Mo4S4SeTe3 (Cm), biaxial ε_∥ = -0.8%, (100) plane by PBE+D3(BJ) -> unit cell dimension a 26.52 angstrom, unit-cell parameter b 3.263 angstrom, unit-cell parameter c 5.635 angstrom, crystal density 6.784 g/cc, average nearest-neighbour interatomic distance 2.486 angstrom, shortest Te nearest-neighbour distance 2.684 angstrom
zincblende HgSe (F-43m) by GGA-PBEsol -> unit cell dimension a 6.146 angstrom, crystal density 7.998 g/cc, average nearest-neighbour interatomic distance 2.661 angstrom [experiment: a = 6.082 Å (zincblende), density = 8.24 g/cm³ (tiemannite, calculated from X-ray cell)]